Simulation summary

Mn diffusion along the Σ13 (431)[-111] symmetric tilt grain boundary in fcc Cu
functional: GGA-PBEsol
remark: the same calculation in r2SCAN missed its lab check
energy penalty for substitutional occupancy by Mn relative to its most stable state there: 0.00 eV
energy of the Mn_Cu–V_Cu pair relative to the most stable Mn state there: 0.18 eV
energy of the Mn interstitial/interstitialcy relative to the lowest-energy Mn configuration there: 0.22 eV

Mn transport along the (10-11)/[1-210] symmetric tilt grain boundary in hexagonal close-packed Ru
functional: GGA-PBEsol
remark: the same calculation in r2SCAN missed its lab check
energy penalty for substitutional occupancy by Mn relative to its most stable state there: 0.00 eV
energy of the Mn_Ru–V_Ru pair relative to the most stable Mn state there: 2.11 eV
energy of the Mn interstitial/interstitialcy relative to the lowest-energy Mn configuration there: 3.97 eV

Mn diffusion along the Cu(111)/Ta-terminated WC-type TaN(0001) coincidence interface, matched at 4:3 surface cells, rotated by 30°, TaN strained by -0.6% and -0.6%
functional: RPBE
remark: the same calculation in r2SCAN missed its lab check; an idealized interface
energy penalty for substitutional occupancy by Mn relative to its most stable state there: 0.00 eV
energy of the Mn_Cu–V_Cu pair relative to the most stable Mn state there: 0.48 eV